solid-phase Mn₂(CO)₁₀, molecular solid crystallizing in C2/c, primitive cell containing 2 formula units; rev-vdW-DF2; average manganese–carbon bond length: 1.831 Å; mean Mn-Mn bond length: 2.926 Å; min. intermol. O-C dist.: 3.08 Å; minimum intermolecular O–O distance: 2.98 Å; minimum intermolecular C–C distance: 3.62 Å; min. intermol. Mn-O dist.: 4.03 Å